| Formula | Symmetry | Functional | Work of adhesion to Al(111) (r2SCAN+rVV10) [J/m^2] |
|---|---|---|---|
| ordered NiGe0.25Si0.75 | P2_1/m, No. 11 | r²SCAN+rVV10 | 2.91 |